Computed values

Formula, Symmetry, System, Theory, Remark, B0 [GPa]
Ba3Mg2Cu2As4, No. 164, at the lattice parameters of Ba3Mg2Cu2Sb4, r2SCAN meta-GGA, -, 23
TiSiO4, No. 65, -, DFT (PBEsol), -, 257
Hf4Ru5Ga, No. 123, -, MACE-MPA-0 (machine-learned potential), -, 201
Sr3HfMn2O9, No. 164, -, SevenNet-l3i5 (machine-learned potential), -, 133
CdScPS, R3m, on the lattice of CdInPS, HSE06 hybrid DFT, -, 63
W2AlC, No. 194, -, SevenNet-0 (machine-learned potential), -, 197
ZnAl2SiN4, No. 121, -, optPBE-vdW, -, 193
Nb2Au, C2/m, -, r2SCAN meta-GGA, -, 176
Fe3PtNi4, No. 47, -, PET-OMat-S (machine-learned potential), -, 174
CrPt2Ga, No. 123, -, PET-OMat-S (machine-learned potential), -, 166
LiBa2CuO4, No. 123, at the lattice parameters of LiSr2CuO4, DFT (PBEsol), -, 163
NbIr2Al3, P4/mmm, -, PET-OMat-S (machine-learned potential), -, 188
Mo4CrW5Co2, No. 12, -, r2SCAN meta-GGA, -, 275
Fe2AsTe, No. 194, -, DFT (PBEsol), -, 105
Cs2SnCl2At2, No. 139, -, r2SCAN meta-GGA, -, 15
NbIr2, No. 227, -, HSE12, -, 324
La3CuHfS7, P63, -, r2SCAN meta-GGA, doubtful: it relaxed to a cell whose proportions differ from the given one's by over 8%, 56
TlYbBr3, No. 221, at the lattice parameters of CsYbBr3, DFT (PBEsol), -, 22
ordered Sn0.1Si0.4Ge0.5, No. 44, -, MACE-MPA-0 (machine-learned potential), -, 74
Te2SbAsCl2, Cm, -, r2SCAN+D3(BJ), -, 24
NaO, No. 64, -, DFT-LDA, -, 60
MgMoF6, No. 163, -, CHGNet 0.3.0 (machine-learned potential), -, 25
La2Zn5Ga3, No. 115, -, HSE06 hybrid DFT, -, 72
Si5C3Ge2, No. 156, -, PET-MAD-S 1.6 (machine-learned potential), -, 133